DFT results

excess Mg atom in non-crystalline CaMgSi2O6, charge state +1, EF at midgap, averaged over the lowest-energy site of each cell by r²SCAN+rVV10 on r²SCAN geometries (remark: not checked against measurements; a learned potential made the glass; charge or spin leaves the guest in some cells) -> solution energy with bulk magnesium as the reference state -0.97 eV, solution energy relative to an isolated Mg atom -2.79 eV
(111) face of TiN with NH filling all positions of the missing next nitrogen layer, C atom (bonded to H, O and 2 C) of intact adsorbed AlMe2(OiPr), coverage = 1.08/nm2 by RPBE ΔSCF on r²SCAN+rVV10 geometries (remark: its lab check passed, but had no case like this; an idealized termination; the hole is probably overscreened in this small cell) -> EB(C 1s) (EF = 0, calibrated to one experimental line) 287.05 eV
interstitial O atom in the vicinity of the a-Al2O3/a-InGa3Zn2O8 interface, 0.2 Å deep in the amorphous InGa3Zn2O8 measured from interface #1, number of bonds: 1 to O for charge +2 e, 2 to Ga and 2 to Zn for charge -2 e by hybrid DFT (HSE06) (remark: one site in one model; a metastable level; the glass itself may hold the carrier; the defect moves or rebonds away from this site; its depth differs with its charge; this method missed its lab check) -> 0/-1 trap level above the valence band edge of amorphous InGa3Zn2O8 2.02 eV, trap level (0/-1) below EC of a-InGa3Zn2O8 0.84 eV, 0/-1 trap level above the valence band edge of amorphous Al2O3 1.76 eV, trap level (0/-1) below EC of a-Al2O3 3.67 eV
a-Si2N2O terminated by NH2 (1.7 nm⁻²), OH (3.4 nm⁻²) and NH (3.4 nm⁻²), F atom (bonded to Hf; accepting an H bond from O; one of 2 alike) of intact adsorbed HfF4, coverage = 0.85/nm2 by PBEsol ΔSCF on r²SCAN+rVV10 geometries (remark: not checked against measurements; one small patch, and a learned potential made the glass; the surface is metastable, as it has a lower form) -> F 1s core-electron binding energy shift (ΔCEBE) relative to F bound to Hf in an isolated HfF4 molecule -2.82 eV